First-principles data

a-InGaZnO₄ obtained at a quenching rate of 270 K ps⁻¹, In atom (bonded to 6 O at 2.13 to 2.33 Å), quenched sample no. 7, free of defects
functional: LAK on r²SCAN geometries
remark: such values missed their lab check, which had only other elements; a learned potential made the glass
¹¹⁵In C_Q: -181 MHz